First-principles data

At the RPBE level, Ti diffusion along the coincidence interface of Rh(111) with Ti-terminated TiN(111) (coincidence-site match of 16:13 surface cells, θ = 13.9°, TiN strain -0.4%, -0.4%) (remark: the same calculation in r2SCAN missed its lab check; an idealized interface; metastable, as the host can rebuild around the defect) shows an energy of the Ti–vacancy complex on Rh sites above the most stable Ti configuration there of 1.23 eV.